{"formula": "monoclinic DyI₃", "sg": "C2/m, No. 12", "xc": "r2SCAN+rVV10", "remark": "4f levels left out", "calculated band gap Eg [eV]": 3.0}
{"formula": "trigonal Rb₃Tl(SeO₄)₂", "sg": "P3̄m1, No. 164", "xc": "DFT (r2SCAN)", "calculated band gap Eg [eV]": 4.0}
{"formula": "Rb2MnFeCl6", "sg": "Immm", "xc": "hybrid DFT (HSE06)", "calculated band gap Eg [eV]": 3.6}
{"formula": "tetragonal LaIn₂Ge", "sg": "P4/mmm, No. 123", "xc": "DFT (r2SCAN)", "calculated band gap Eg [eV]": 0.0}
{"formula": "Cs2HgPdCl6", "sg": "I4/mmm", "xc": "hybrid DFT (HSE06)", "calculated band gap Eg [eV]": 2.2}
{"formula": "K2CeBiSe4", "sg": "P2/m", "xc": "hybrid DFT (HSE06)", "calculated band gap Eg [eV]": 2.5}
{"formula": "cubic HgV₄Te₈", "sg": "F4̄3m, No. 216", "xc": "hybrid DFT (HSE06)", "calculated band gap Eg [eV]": 0.2}
{"formula": "orthorhombic La₃AsSe₆", "sg": "Cmc2₁, No. 36", "xc": "hybrid DFT (HSE06)", "calculated band gap Eg [eV]": 2.0}